DFT results

crystal, symmetry, theory, density of states within about 0.2 eV of the Fermi level [states/eV per atom]
Ta3NbW2, P4/mmm, PBEsol, 0.945